Task: estimate the DFT (LDA) result for Nb2TiSiC4 in P3m1 (+2.4% uniaxial strain along [11-20], other dimensions held).
Answer: near-Fermi-level density of states (DOS, window half-width ≈ 0.2 eV) 0.460 states/eV per atom